Computed values

m-hafnium dioxide, complex formed by Sc at the Hf position and a H interstitial (Sc(Hf)–Hᵢ), charge -1, spin 1/2, about C1 symmetry, nucleus: Sc with 7 O at 2.10 to 2.23 Å and 1 H at 2.38 Å, part of the defect, 4.14 Å from the atom with the most spin
functional: HSE06
remark: not checked against measurements; this charge is never the stable one
scandium-45 quadrupole coupling constant (QCC): 5.34 MHz
ηQ: 0.60

the reaction Ti(CH3CH(CH3)O)4* → Ti(CH3CH(CH3)O)3* + CH3CH(CH3)O* on Si-terminated C54-TiSi2(111) precovered with 13.2 H per nm², 1.82 nm² cell
functional: harmonic transition-state theory on rev-vdW-DF2
remark: this method missed its lab check on clean surfaces' barriers; the surface itself rearranges; the layer has a lower arrangement that the search missed; the saddle has no imaginary mode on a rigid slab; the search may have missed a lower arrangement of the layer; may include a further rebuilding of the surface; may be too fast, as any rise to the separated fragments isn't counted
base-10 logarithm of the forward reaction rate constant in s⁻¹ at 200 °C: -2.1
base-10 logarithm of the forward reaction rate constant in s⁻¹ at 300 °C: 0.6
base-10 logarithm of the forward reaction rate constant in s⁻¹ at 400 °C: 2.5

Cl-terminated rutile TiO₂(110) with terminal and bridging chlorine coverages of 2.6 and 2.6 nm⁻², respectively, etch step *TiCl2 + *O + HF(g) + H2O(g) → *TiCl2-F + *O-H + H2O(g), where F is shared with Ti (HF splitting its H-F bond over TiCl2 and O, with H2O as the proton's relay), initial-state bond distances from one Ti at the site: 1.83, 1.84, 1.96 and 2.01 Å to O, 2.47 and 2.50 Å to Cl, surface cell of 1.15 nm²
functional: rev-vdW-DF2//r2SCAN+rVV10
remark: not checked against measurements; a barrierless path may exist; a higher saddle may lie on the way; includes the strain of a crowded layer; other bonds change too; sensitive to the slab's thickness; the barrier may be largely the molecule's release from another site; the saddle covers only a later part of the step
overall barrier including desorption (largest rise from any state to a later one): 1.48 eV

individual Ca atom on a free-standing 1H-WSe₂ monolayer in which O occupies one Se site of the upper Se plane, where the adatom comes to rest after approaching the upper face
functional: r2SCAN+rVV10
remark: this method missed its lab check
Δz from the sheet mid-plane (positive upward): 3.12 Å